DFT results

Within LDA, MoB [I41/amd] is found to have a density of states within about 0.2 eV of the Fermi level of 0.330 states/eV per atom.